First-principles data

As dangling bond (backed by two Ga) with O in place of the As near the interface of Al2O3 on As-terminated GaAs(001), 0.7 Å into the GaAs from interface 1, the upper As-terminated (001) face of GaAs against Al2O3 / HISS (remark: one site in one model; a metastable level in HSE06; the carrier is trapped on other atoms nearby; the same calculation in HSE06 missed its lab check) / +1/0 trap level above the GaAs valence band edge: 0.10 eV